DFT results

| crystal | symmetry | system | theory | theoretical band gap [eV] |
|---|---|---|---|---|
| Sn2Mg2Sr | No. 139 | uniaxial strain ε = +1.2% along [110] | HSE06 | 0.00 |
| Sn3TeS3Se2 | P3m1 | - | rVV10 | 0.00 |